crystal  method  calculated first layer's gap [eV]
Al0.0625Ga0.9375N/In0.25Al0.75N on GaN(10−10)  HSE06 + SOC  3.32
GaN/In0.1875Ga0.8125N on GaN(0001)  HSE06 + SOC  3.22